HLE17 gives Cd2SiF8 (C2/m) (remark: doubtful) a harmonic average of the effective mass of holes over crystal directions of 3.338 m₀.